First-principles data

According to HSE, V_O near the SiO2/GaN interface on the polar faces of GaN (depth 0.7 Å in a-SiO2 from interface 1 with the Ga face (0001) of GaN, site with 2 Ga and 1 Si neighbours) (remark: one site in one model; this method missed its lab check) has an isotropic Ga-69 hyperfine coupling constant of the atom with the largest spin density, charge state -1 of 3067.7 MHz.